HSE06 run on AuCdAlTe₃ (space group Cm, no. 8) finished: calculated smallest direct gap = 0.747 eV
r2SCAN run on Ca₅MgTe₅S (space group Cm, no. 8), +1.5% (100) biaxial strain, out-of-plane dimension fixed finished: calculated smallest direct gap = 2.534 eV
BLYP+D3 run on arsenic trifluoride (space group Fm-3m, no. 225) finished: calculated smallest direct gap = 2.219 eV
HSE06 run on C₁₅Bi₂O₁₅W₃ (space group P-1, no. 2), at 1.5 GPa finished: calculated smallest direct gap = 2.712 eV
HLE17 run on strontium peroxide (space group Pnma, no. 62), +1% isotropic strain within the (010) plane finished: calculated smallest direct gap = 4.091 eV
M11 run on ordered K₀.₇₅Na₀.₂₅NbO₃ (space group Im-3m, no. 229) finished: calculated smallest direct gap = 8.313 eV
B1WC run on Rb3CoH6 (space group Fm-3m), +2.4% biaxial strain in the (111) plane finished: calculated smallest direct gap = 3.817 eV, median energy of the optical transitions = 8.651 eV
HSE06+D3 run on NaGaSe₂ (space group Ibam, no. 72), cell parameters taken from AgGaSe₂ finished: calculated smallest direct gap = 3.338 eV